Compound; Space group; Functional; Elastic Debye temperature [K]
B2 iron rhodium; Pm-3m; DFT (r2SCAN); 409.9